Computed values

MgLaPt4Al2 (space group R-3m), (11-20) surface, 6.4 Å film by hybrid DFT (HSE06) -> DOS within ~0.2 eV of EF 0.447 states/eV per atom
Pt2Ag5, (100) film, about 9 Å thick ({310} on the underlying cubic axes), with Li for the outermost Ag by DFT-PBEsol (remark: doubtful) -> DOS within ~0.2 eV of EF 0.342 states/eV per atom
tetragonal Cr₄Rh₄Ni₅ (space group I4/m, #87), (110) face, d_slab = 6.5 Å by DFT (r2SCAN) -> DOS within ~0.2 eV of EF 0.986 states/eV per atom, spin polarization ratio near the Fermi energy 58.94 %, largest local spin magnetic moment μ_spin 3.174 μ_B
cubic La₂NiGa₆ (space group Fm3̄m, #225), (110) face, d_slab = 6.2 Å by DFT (LDA) -> DOS within ~0.2 eV of EF 0.697 states/eV per atom
Ti₂NbC, (100) film, about 10 Å thick, orientation given in the ordered crystal's axes, with aluminum in place of the outermost titanium by DFT (r2SCAN) -> DOS within ~0.2 eV of EF 0.654 states/eV per atom
orthorhombic trinickel phosphide (space group Cmcm, #63), (001) face, d_slab = 9.9 Å by DFT (LDA) -> DOS within ~0.2 eV of EF 0.610 states/eV per atom
C14 HfFe2 (space group P63/mmc), (10-10) surface, 12.6 Å film by DFT-PBEsol -> DOS within ~0.2 eV of EF 1.050 states/eV per atom, spin polarization ratio near the Fermi energy -9.81 %, largest local spin magnetic moment μ_spin 2.085 μ_B
tetragonal Zr₄CoPt (space group P4/mcc, #124), (101) face, d_slab = 8.3 Å by HSE03 -> DOS within ~0.2 eV of EF 0.858 states/eV per atom